Compound  Symmetry  Functional  Result
Ra6NpO8  Fm-3m  DFT-r2SCAN  Np–O nearest-neighbor distance 2.19 angstrom; Ra–O nearest-neighbor distance 2.81 angstrom
Ni4Rh3  I4/mmm  DFT-r2SCAN  shortest Ni–Ni distance 2.48 angstrom; Ni–Rh nearest-neighbor distance 2.58 angstrom
Hg5S4Cl2  Cm  r²SCAN+rVV10  Hg–S nearest-neighbor distance 2.48 angstrom; Hg–Cl nearest-neighbor distance 2.53 angstrom
NH4FrF2  Pnma  DFT-r2SCAN  N–H nearest-neighbor distance 1.03 angstrom; H–F nearest-neighbor distance 1.59 angstrom; Fr–F nearest-neighbor distance 3.10 angstrom
Ce2(SeO3)3  Pnma  r²SCAN+U  Se–O nearest-neighbor distance 1.69 angstrom; Ce–O nearest-neighbor distance 2.46 angstrom
type-I clathrate Sn  -  DFT-r2SCAN  shortest Sn–Sn distance 2.82 angstrom
LiInSn2Cl6  R3  r²SCAN+rVV10  Sn–Cl nearest-neighbor distance 2.56 angstrom; Li–Cl nearest-neighbor distance 2.58 angstrom; In–Cl nearest-neighbor distance 2.96 angstrom
Y2AgAu  Fm-3m  DFT-r2SCAN  Y–Ag nearest-neighbor distance 3.12 angstrom; Y–Au nearest-neighbor distance 3.12 angstrom